First-principles data

| Crystal | Symmetry | Functional | Formation energy [eV per atom] |
|---|---|---|---|
| K2CSe3 | C2/c | r²SCAN | -0.47 |
| Heusler LuPt₂In | - | r²SCAN | -1.02 |
| Nb₃Os₅H₂ | Cmmm, #65 | r²SCAN | -0.03 |
| NaScTeSe | P3m1, #156 | r2SCAN+rVV10 | -1.60 |
| RbPbBr₃ | Pnma, #62 | r2SCAN+rVV10 | -1.41 |
| CaPt₂Al | P6₃/mmc, #194 | r²SCAN | -1.00 |
| SrHfF4 | I4/mcm | r²SCAN | -3.47 |
| Rb₂Ni₄O₈(NO₃) | P3m1, #156 | r2SCAN+rVV10 | -1.14 |